First-principles data

AlHF2 adspecies on the Al termination of NiAl(100) by detailed balance with unit sticking on RPBE//rev-vdW-DF2 (remark: the same calculation in rev-vdW-DF2 missed its lab check on binding energies) -> log10 of the desorption rate constant in s⁻¹ (200 °C) -2.2, log10 of the desorption rate constant in s⁻¹ (300 °C) 1.2, log10 of the desorption rate constant in s⁻¹ (400 °C) 3.5